DFT results

Within DFT (PBEsol), tetragonal SnGeO₄ (I4̄m2) (pressure: 5 GPa) is found to have a lowest optical phonon at the zone centre (negative if imaginary) of 154.4 cm⁻¹ and a lattice thermal conductivity across the c axis at 300 K of 11.57 W/(m K).